Computed values

MgCd2Zn3Te6 (No. 156) by GLLB-SC → theoretical smallest direct gap 1.527 eV
In2O3 (indium oxide) (No. 148) by SCAN+rVV10 → theoretical smallest direct gap 1.699 eV; vs measured: In2O3 (Ia-3): optical gap = 3.75 eV (undoped)
ordered InP0.25As0.25Sb0.5 (No. 25), +0.5% biaxial strain in the (001) plane by HSE06 → theoretical smallest direct gap 0.358 eV
TlSrSCl (R3m), on the lattice of KSrSCl by RS-DDH → theoretical smallest direct gap 3.639 eV